DFT results

Compound, Symmetry, System, Method, Result
ZrTiSe3S3, Pm, -, r2SCAN+D3(BJ), mean shortest distance from S to any other atom 2.336 angstrom; mean shortest distance from Se to any other atom 2.331 angstrom
Pb₄S₂SeTe, "I4̄m2, No. 119", at 1.5 GPa, BLYP, computed E_gap 0.27 eV